1. B5As3Sb2 in C2: HISS effective mass of electrons 0.27 m_0